According to PET-OMAD-S (machine-learned potential), IrPdGe₂ (Pmn2₁, no. 31) has a formation energy from the elements of -0.45 eV per atom.
According to PET-MAD-S 1.6 (machine-learned potential), Mg₈Pt₄Pd₂ZnIn (P2/m, no. 10) has a formation energy from the elements of -0.69 eV per atom.
At the PBEsol level, Nb4BC7 (P-6m2) shows a formation energy from the elements of 0.45 eV per atom.
At the LDA level, Mg₃Zr₂TaZn₃Sn₃ (P1̄, no. 2) (remark: doubtful: it includes the strain energy of another functional's geometry) shows a formation energy from the elements of -0.21 eV per atom.
According to PBEsol, Ba₂Sr₆Mg (Immm, no. 71) has a formation energy from the elements of 0.02 eV per atom.
At the HSE06 level, Nb8Ni (I4/mmm) (remark: doubtful: it includes the strain energy of another functional's geometry) shows a formation energy from the elements of -0.01 eV per atom.
According to LDA, ZrNbMn₂ (P4/mmm, no. 123) (remark: doubtful: it includes the strain energy of another functional's geometry) has a formation energy from the elements of -0.09 eV per atom.
According to r²SCAN, CsI₄ (P2₁/c, no. 14) has a formation energy from the elements of -0.97 eV per atom.
According to LDA, B3P2As (P3m1) (remark: doubtful: it includes the strain energy of another functional's geometry) has a formation energy from the elements of -0.29 eV per atom.
According to PBEsol, TiNb5Rh4Cu4Al2 (Fmm2) has a formation energy from the elements of -0.26 eV per atom.
According to r2SCAN+D3(BJ), Zr4ZnInC2 (P-6m2) has a formation energy from the elements of -0.74 eV per atom.
At the r2SCAN+SOC level, KCdBiCl₆ (P312, no. 149) (remark: doubtful: it includes the strain energy of another functional's geometry) shows a formation energy from the elements of -1.45 eV per atom.
According to r²SCAN, ReFeP (Pnma, no. 62) (remark: doubtful: it includes the strain energy of another functional's geometry) has a formation energy from the elements of -0.26 eV per atom.
According to r²SCAN, Ni₃B (I4̄, no. 82) has a formation energy from the elements of -0.20 eV per atom. When Ni3B (orthorhombic, Pnma) is measured, the formation enthalpy is -88.9 kJ/mol, or -0.23 eV/atom (298 K).
At the SevenNet-l3i5 (machine-learned potential) level, ZrNiSi (P63mc) (remark: doubtful: it relaxed to a cell whose proportions differ from the given one's by over 8%) shows a formation energy from the elements of -0.87 eV per atom.
According to PET-MAD-S 1.6 (machine-learned potential), Ag2In2Sn (P4/mbm) (remark: doubtful: it relaxed to a cell whose proportions differ from the given one's by over 8%) has a formation energy from the elements of 0.06 eV per atom.